Calculated properties

When single-layer SnS-type SnSiTe2 with upper Si/Te and lower Sn/Te atoms (relaxed from a polar start) is calculated with PBEsol with spin-orbit coupling (remark: not checked against measurements; another form is lower than the polar one), the E_VBM referred to the vacuum level above, on the Γ–X path at 0.78 of its length from Γ is -4.163 eV and the conduction band minimum at 0.84 of the way along Γ–Y relative to the top vacuum level is -3.726 eV.

When a bilayer of α-In2Se3-type In2Te3 (fourfold side up) on α-In2Se3-type In2Te3 (fourfold side down) in AbBcA BcAaB stacking (sites lettered from the bottom, anions in capitals) is calculated with optB86b-vdW (remark: not checked against measurements; a layer's own planes slip at some shifts, so it may keep its form only by symmetry), the vacuum-aligned VBM (upper-side vacuum) is -4.676 eV and the vacuum-aligned CBM (top-side vacuum reference) is -4.323 eV.

We ran rev-vdW-DF2 with spin-orbit coupling on a 180°-rotated CaCl2 homobilayer of CdI2 type in the AbC AcB stacking (sites lettered from the bottom, anions in capitals) (remark: not checked against measurements) and found that its E_VBM − E_vac (top-side vacuum, k at 0.19 of Γ→K) is -8.190 eV, its projected weight of the highest-energy valence band state on layer 1 from the bottom is 42 %, its projected weight of the highest-energy valence band state on layer 2 from the bottom is 58 %, its vacuum-aligned CBM at M (top-side vacuum reference) is -2.753 eV, its CBM weight on layer 1 from the bottom is 76 % and its CBM weight on layer 2 from the bottom is 24 %.

We ran optB86b-vdW on a heterobilayer of parallel GaSe-type AlS stacked on PtS2 in the AbC BccB configuration (sites lettered from the bottom, anions in capitals, strained to a common lattice) (remark: not checked against measurements) and found that its vacuum-aligned VBM (upper-side vacuum) is -6.103 eV and its vacuum-aligned CBM (top-side vacuum reference) is -4.601 eV.